When the reaction TaNF4* → TaNF3* + F* on N-terminated ε-TaN(10-11) is calculated with harmonic transition-state theory on rev-vdW-DF2 (remark: this method missed its lab check on barriers), the log10 of the forward rate constant in s⁻¹ at 200 °C is 10.2, the log10 of the forward rate constant in s⁻¹ at 300 °C is 10.6, the log10 of the forward rate constant in s⁻¹ at 400 °C is 11.0 and the log10 of the reverse rate constant in s⁻¹ at 300 °C, per site at unit coverages is 0.9. We ran r2SCAN-D4//ωB97X-D3(BJ) on the gas-phase dissociative ionization e⁻ + Mo(NtBu)2(NMe2) → Mo(NtBu)(NMe2)⁺ + NtBu + 2 e⁻ (remark: not checked against measurements; a ground state's spin is unsure) and found that its thermochemical threshold E_th(0 K) is 10.90 eV.